Calculated properties

| Crystal | System | Functional | Remark | Result |
|---|---|---|---|---|
| amorphous Si3N4 with 4.3 NH2 and 4.3 NH per nm², carrying the product of N-H* + MoCp2H2 → N-MoH2(C5H5)* + CpH | reaction MoH2(C5H5)* + H2 → MoH3(C5H5)* + H* (with that H on an atom that held the fragment), 1.16 nm² cell | r2SCAN+rVV10 | not checked against measurements; its edge-sharing tetrahedra may be unusually reactive; one patch of a glass that a learned potential made; the slab has a lower form | transition-state energy (relative to the separated reactants) 0.55 eV; reaction energy (from the separated reactants to the adsorbed products) -0.09 eV |
| a-SiO<sub>2</sub> (4.1 OH/nm²) | reaction O-H* + NiCp2 → O-Ni(C5H5)* + CpH (NiCp2 = bis(cyclopentadienyl)nickel), 1.45 nm² cell, gas at 10 Pa | transition-state theory on optB88-vdW//r2SCAN+rVV10 | r2SCAN+rVV10 missed its lab check on sticking probabilities; its electronic state is in doubt; one patch of a glass that a learned potential made; the adsorbed and transition states count from slightly different forms of the surface; the reference surface relaxed to a lower form; the slab has a lower form | log10 of the net rate per site in s⁻¹, ignoring competing reactions (150 °C) 0.6; log10 of the net rate per site in s⁻¹, ignoring competing reactions (250 °C) 0.5; log10 of the net rate per site in s⁻¹, ignoring competing reactions (350 °C) 0.5; log10 of the net rate per site in s⁻¹, ignoring competing reactions (450 °C) 0.4 |